## Ba₂ThAg₂Se₅ (barium thorium silver selenide) (space group C2/m, #12), (100) face, 12.7 Å film
HSE06 hybrid DFT results
ionization energy: 4.95 eV

## cadmium chloride, sheet
GGA-PBEsol results
ionization energy: 7.89 eV